BaRhTeO<sub>6</sub> in P312 / MACE-MPA-0 (machine-learned potential) / volume: 16.0 Å³ per atom
Ti<sub>6</sub>Si<sub>2</sub>CN<sub>2</sub> in C2 / r²SCAN / density: 4.410 g/cm³ / mean distance to the nearest neighbour: 2.150 Å / lattice constant a: 5.512 Å / lattice constant b: 9.973 Å / lattice constant c: 5.568 Å / β of the conventional cell: 109.4 °